Simulation summary

At the r²SCAN level, the CaInSn2 (211) surface in P4/mmm, No. 123 shows a workfunction of 3.61 eV.
According to r²SCAN, the TiTaB2 (110) surface in P2_1/m, No. 11 has a workfunction of 3.98 eV.
According to r²SCAN, the (10-11) surface of CaNiAl4Ge2 in R-3m (no spin) has a workfunction of 3.60 eV.
According to r2SCAN+rVV10, the LiScPt (011) surface in Cmcm, No. 63 has a workfunction of 3.31 eV.